Formula & Case & Theory & Remark & Standard free energy change ΔG° at 25 °C [kJ/mol] \\
\hline
aqueous conversion of [Ta(C5H8NO4)(OH)4(H2O)] (octahedral, singlet, ligand bound by 1 carboxyl O, protonated at amine N) to [Ta(C5H7NO4)(OH)3] (octahedral, singlet, ligand bound by 1 amine N and 2 carboxyl O) & balanced by liquid water; ligand, in any protonation state: L-glutamate & ωB97M-V/SMD//B3LYP-D4 with 12 explicit outer waters and a learned potential's vibrations & not checked against measurements; unsure by about 10 kJ/mol & 19.0 \\
aqueous conversion of [Pt(CH2N5)2(H2O)2] (square planar, singlet, ligand bound by 2 ring N) to [Pt(CH2N5)(CH3N5)(OH)(H2O)] (square planar, singlet, ligand bound by 2 ring N, protonated at ring N) & balanced by liquid water; ligand, in any protonation state: 5-aminotetrazolate & PBE0-D3(BJ)/SMD//B3LYP-D4 with no outer waters & not checked against measurements & -4.7 \\
aqueous conversion of [Ge(C2H5NO2)(OH)(H2O)]⁺ (trigonal pyramidal, singlet, ligand bound by 1 carboxyl O, protonated at amine N) to [Ge(C2H4NO2)(H2O)2]⁺ (seesaw, singlet, ligand bound by 1 amine N and 1 carboxyl O) & balanced by liquid water; ligand, in any protonation state: glycinate & PBE0-D3(BJ)/SMD//B3LYP-D4 with no outer waters & not checked against measurements & 7.0 \\
aqueous conversion of [Hf(C6H5O3)(OH)3(H2O)] (distorted octahedral, singlet, ligand bound by 1 carbonyl O and 1 phenolic O) to [Hf(C6H5O3)(OH)3(H2O)2] (pentagonal bipyramidal, singlet, ligand bound by 1 carbonyl O and 1 phenolic O) & balanced by liquid water; ligand, in any protonation state: maltolate & r2SCAN-D4/SMD//B3LYP-D4 with no outer waters & not checked against measurements & 23.1 \\
aqueous conversion of [FeCl2(OH)(H2O)2]⁻ (trigonal bipyramidal, quintet) to [FeCl2(OH)(H2O)]⁻ (tetrahedral, quintet) & balanced by liquid water & PBE0-D3(BJ)/SMD//B3LYP-D4 with no outer waters & not checked against measurements & -6.1 \\
the aqueous conversion of [Zr(C4H5NO4)(OH)2(H2O)2] (pentagonal bipyramidal, singlet, ligand bound by 1 amine N and 2 carboxyl O) to [Zr(C4H5NO4)(OH)2(H2O)3] (dodecahedral, singlet, ligand bound by 1 amine N and 2 carboxyl O) & balanced by liquid water; ligand, in any protonation state: iminodiacetate & PBE0-D3(BJ)/SMD//B3LYP-D4 with no outer waters & not checked against measurements & 26.3 \\
aqueous conversion of [CeF2(H2O)7]²⁺ (tricapped trigonal prismatic, singlet) to [CeF2(H2O)6]²⁺ (dodecahedral, singlet) & balanced by liquid water & ωB97M-V/SMD//B3LYP-D4 with no outer waters & not checked against measurements & -20.6 \\
aqueous conversion of [Sc(C6H4O2)2(H2O)2]⁻ (distorted octahedral, singlet, ligand bound by 4 phenolic O) to [Sc(C6H4O2)2(H2O)3]⁻ (octahedral, singlet, ligand bound by 3 phenolic O) & balanced by liquid water; ligand, in any protonation state: catecholate & ωB97M-V/SMD//B3LYP-D4 with no outer waters & not checked against measurements & 35.0 \\
aqueous conversion of [Ba(C2H3O2)(H2O)8]⁺ (tricapped trigonal prismatic, singlet, ligand bound by 1 carboxyl O) to [Ba(C2H3O2)(H2O)7]⁺ (tricapped trigonal prismatic, singlet, ligand bound by 2 carboxyl O) & balanced by liquid water; ligand, in any protonation state: acetate & r2SCAN-D4/SMD//B3LYP-D4 with no outer waters & not checked against measurements & -2.6 \\
aqueous conversion of [Ti(C2O4)2(OH)(H2O)]⁻ (distorted octahedral, singlet, ligand bound by 4 carboxyl O) to [Ti(C2O4)2(OH)(H2O)2]⁻ (pentagonal bipyramidal, singlet, ligand bound by 4 carboxyl O) & balanced by liquid water; ligand, in any protonation state: oxalate & r2SCAN-D4/SMD//B3LYP-D4 with no outer waters & not checked against measurements & 19.6 \\
the aqueous conversion of [Ti(C5H7O2)2(H2O)2]²⁺ (octahedral, singlet, ligand bound by 4 carbonyl O) to [Ti(C5H7O2)(C5H8O2)(OH)(H2O)]²⁺ (octahedral, singlet, ligand bound by 4 carbonyl O, protonated at C) & balanced by liquid water; ligand, in any protonation state: acetylacetonate & ωB97M-V/SMD//B3LYP-D4 with 12 explicit outer waters and a learned potential's vibrations & not checked against measurements; unsure by about 10 kJ/mol & 14.0 \\
aqueous conversion of [Sn(NH3)(OH)(H2O)2]⁺ (distorted seesaw, singlet) to [Sn(NH3)(OH)(H2O)]⁺ (trigonal pyramidal, singlet) & balanced by liquid water & ωB97M-V/SMD//B3LYP-D4 with no outer waters & not checked against measurements & 5.0 \\
aqueous conversion of [Sc(HSO4)(H2O)6]²⁺ (capped octahedral, singlet, ligand bound by 1 sulfuryl O, protonated at sulfuryl O) to [Sc(HSO4)(H2O)5]²⁺ (pentagonal bipyramidal, singlet, ligand bound by 2 sulfuryl O, protonated at sulfuryl O) & balanced by liquid water; ligand, in any protonation state: sulfate & PBE0-D3(BJ)/SMD//B3LYP-D4 with no outer waters & not checked against measurements & 5.4 \\
aqueous conversion of [Ce(C2O4)3(H2O)2]³⁻ (distorted dodecahedral, doublet, ligand bound by 6 carboxyl O) to [Ce(C2O4)3(H2O)]³⁻ (capped octahedral, doublet, ligand bound by 6 carboxyl O) & balanced by liquid water; ligand, in any protonation state: oxalate & r2SCAN-D4/SMD//B3LYP-D4 with no outer waters & not checked against measurements; Ce's f orbital was held fixed, which can move it by several kJ/mol & 8.4 \\
aqueous conversion of [TiO(C6H5NO2)(H2O)4]²⁺ (distorted octahedral, singlet, ligand bound by 1 carboxyl O, protonated at ring N) to [Ti(C6H5NO2)(OH)2(H2O)3]²⁺ (octahedral, singlet, ligand bound by 1 carboxyl O, protonated at ring N) & balanced by liquid water; ligand, in any protonation state: picolinate & PBE0-D3(BJ)/SMD//B3LYP-D4 with no outer waters & not checked against measurements & -1.6 \\
aqueous conversion of [Ce(C6H6O7)(H2O)6]⁺ (capped square antiprismatic, doublet, ligand bound by 1 alcohol OH and 2 carboxyl O, protonated at carboxyl O and coordinated alcohol O) to [Ce(C6H6O7)(H2O)5]⁺ (square antiprismatic, doublet, ligand bound by 1 alcohol OH and 2 carboxyl O, protonated at carboxyl O and coordinated alcohol O) & balanced by liquid water; ligand, in any protonation state: citrate & LC-ωPBE-D3(BJ)/SMD//B3LYP-D4 with no outer waters & not checked against measurements & 5.2 \\